DFT results

* BaCuPaS₄ [P2₁/m, monoclinic]: r²SCAN electron density of states mass 16 m_e, effective density of conduction states at 300 K 1.7e+21 per cm³, distance to the next conduction band 0.00 eV, hole mass 0.74 m_e, hole density of states mass 2.2 m_e, effective density of valence states at 300 K 7.9e+19 per cm³
* Ba₆SnGe₂ [Immm, orthorhombic]: r²SCAN electron density of states mass 1.2 m_e, effective density of conduction states at 300 K 3.4e+19 per cm³, distance to the next conduction band of its spin 0.02 eV, hole mass 0.65 m_e, hole density of states mass 1.9 m_e, effective density of valence states at 300 K 6.7e+19 per cm³
* TlPuI4 [C2/m]: r2SCAN+rVV10 electron density of states mass 23 m_e, effective density of conduction states at 300 K 2.7e+21 per cm³, distance to the next conduction band of its spin 0.11 eV, hole density of states mass 22 m_e, effective density of valence states at 300 K 2.6e+21 per cm³, distance to the next valence band of its spin 0.04 eV
* Cs₃SrCd₂Cl₉ [P-3m1, trigonal]: r2SCAN+rVV10 electron density of states mass 0.39 m_e, effective density of conduction states at 300 K 6.2e+18 per cm³, distance to the next conduction band 2.41 eV, hole mass 1.4 m_e, hole density of states mass 6.7 m_e, effective density of valence states at 300 K 4.4e+20 per cm³
* RbMoCl₆ [C2/c, monoclinic]: r2SCAN+U+rVV10 electron density of states mass 4.1 m_e, effective density of conduction states at 300 K 2.1e+20 per cm³, distance to the next conduction band of its spin 0.00 eV, distance to the conduction bottom of the other spin 0.78 eV, hole mass 3.0 m_e, hole density of states mass 2.0 m_e
* C₁₂H₈CoCuN₈O₄ [C2/c, monoclinic]: r2SCAN+rVV10 electron density of states mass 6.9 m_e, effective density of conduction states at 300 K 4.6e+20 per cm³, distance to the next conduction band of its spin 0.00 eV, distance to the conduction bottom of the other spin 0.96 eV, hole mass 30 m_e, hole density of states mass 13 m_e
* CsScSnF₆ [P3, trigonal]: r²SCAN electron density of states mass 1.7 m_e, effective density of conduction states at 300 K 5.5e+19 per cm³, distance to the next conduction band 0.42 eV, hole mass 4.3 m_e, hole density of states mass 8.2 m_e, effective density of valence states at 300 K 5.8e+20 per cm³
* NaOsH₂Br₈ [C2/m, monoclinic]: r2SCAN+rVV10 electron density of states mass 3.5 m_e, effective density of conduction states at 300 K 1.6e+20 per cm³, distance to the next conduction band of its spin 0.11 eV, hole mass 1.4 m_e, hole density of states mass 2.5 m_e, effective density of valence states at 300 K 1e+20 per cm³